Computed values

Calculations on a Ga dangling bond (backed by two As and one O) with Zn in place of the Ga near the interface of Al2O3 on cation-terminated In0.5Ga0.5As(001) (0.4 Å into the In0.5Ga0.5As from interface 1, the upper cation-terminated (001) face of In0.5Ga0.5As against Al2O3) with r²SCAN (remark: one site in one model; not checked against measurements) yield a passivation reaction energy (negative if exothermic) exchanging atoms with hcp Zn and α-Ga (Fermi level at mid-gap of In0.5Ga0.5As) of -0.22 eV.